r2SCAN+rVV10 gives the reaction Ru(tmm)(CO)3 → Ru(tmm)(CO)2* + CO* (Ru(tmm)(CO)3 = tricarbonyl(trimethylenemethane)ruthenium) at a full inhibitor layer of diethyl disulfide (bound by Et2S2 → 2 C2H5S*; 2.8 per nm²) on clean TiN(100) (1.78 nm² supercell) a reacting Ru-C distance at the transition state of 4.14 Å and a reacting C-Ti distance at the transition state of 2.71 Å.

r2SCAN+rVV10 predicts that the reaction Ru(tmm)(CO)3 → Ru(tmm)(CO)2* + CO* (Ru(tmm)(CO)3 = tricarbonyl(trimethylenemethane)ruthenium) at a full inhibitor layer of phenol (bound by phenol → C6H5O* + ½ H2; 2.5 per nm²), less one molecule per cell, on bare (0001) face of ruthenium (1.57 nm² supercell) has a reacting Ru-C distance at the transition state (shorter of two) of 2.09 Å, a reacting Ru-C distance at the transition state (longer of two) of 2.62 Å and a reacting Ru-Ru distance at the transition state of 2.71 Å.

r2SCAN+rVV10 predicts that the reaction Ru(tmm)(CO)3 → Ru(tmm)(CO)2* + CO* (Ru(tmm)(CO)3 = tricarbonyl(trimethylenemethane)ruthenium) at a full inhibitor layer of butanethiol (bound by BuSH → C4H9S* + ½ H2; 5.9 per nm²), less one molecule per cell, on bare (100) face of copper (1.01 nm² supercell) (remark: the reference layer relaxed to a lower form) has a reacting Ru-C distance at the transition state of 3.13 Å and a reacting C-Cu distance at the transition state of 6.67 Å.

r2SCAN+rVV10 predicts that the reaction Ru(tmm)(CO)3 → Ru(tmm)(CO)2* + CO* (Ru(tmm)(CO)3 = tricarbonyl(trimethylenemethane)ruthenium) at a full inhibitor layer of (dimethylamino)trimethylsilane (bound by SiMe3(NMe2) → SiC5H14N* + H*; 2.7 per nm²), less one molecule per cell, on bare CoSi2(111) with the surface stacking sequence Si/Co/Si (1.10 nm² supercell) has a reacting Ru-C distance at the transition state of 2.77 Å and a reacting C-Co distance at the transition state of 2.82 Å.

r2SCAN+rVV10 gives the reaction Ru(tmm)(CO)3 → Ru(tmm)(CO)2* + CO* (Ru(tmm)(CO)3 = tricarbonyl(trimethylenemethane)ruthenium) at a full inhibitor layer of butylphosphonic acid (bound by BuPO3H2 → PC4H10O3* + ½ H2; 4.8 per nm²), less one molecule per cell, on bare (111) face of platinum (1.67 nm² supercell) (remark: the reference layer relaxed to a lower form) a reacting Ru-C distance at the transition state of 2.38 Å, a reacting Ru-Pt distance at the transition state of 2.77 Å and a reacting C-Pt distance at the transition state of 1.88 Å.